Computed values

1. Sn2CdTeS2 (Cmcm): HISS (remark: doubtful: the cell and its end members may not have kept one structure) Sn2CdS3–Sn2CdTe3 mixing energy (I4/mmm endmembers as reference) 57.98 meV/atom
2. Sn4Cd2Te3S3 (Amm2): optB86b-vdW (remark: doubtful: it includes the strain energy of another functional's geometry) Sn2CdS3–Sn2CdTe3 mixing energy (I4/mmm endmembers as reference) 62.15 meV/atom